Within GGA-PBEsol, S substituting for P (S_P) in ZnGePAs (Cc, No. 9) (site fraction 1/8) (remark: doubtful) is found to have a substitution energy of 0.2 eV.
Neutral Te on the Ni site (Te_Ni) in NiTeO4 (P-1, No. 2) (periodic cell with 36 atoms) was studied in HLE17 (remark: doubtful: the moment doesn't fit the electron count, so bands are partly filled on this k-mesh), where its cell spin magnetic moment equals 2.216 μ_B and its maximum spin magnetic moment on a single atom equals 1.588 μ_B.